Within M06-2X, monoclinic Al7GaP2As6 in Pm (-2% (100) biaxial strain) is found to have a calculated E_g (direct) of 4.249 eV.

monoclinic thallium copper cadmium sulfide TlCuCdS2 in P2/c was studied in HSE06 hybrid DFT, where its calculated E_g (direct) equals 2.551 eV.

Ca10N4SeS3 in P1 was studied in GW (G₀W₀@r²SCAN), where its calculated E_g (direct) equals 2.314 eV.

orthorhombic barium copper titanium sulfide BaCu2TiS4 in I222 (under 4.5 GPa pressure) was studied in sX-LDA, where its calculated E_g (direct) equals 1.494 eV.